First-principles data

Task: estimate the PET-OMat-S (machine-learned potential) result for monoclinic In6GaAlN6As2 (Cm) (remark: doubtful: it includes the strain energy of another functional's geometry).
Answer: energy of mixing ΔE_mix (reference states: AlIn3N3As and GaIn3N3As, both in space group Pm) -0.127 meV/atom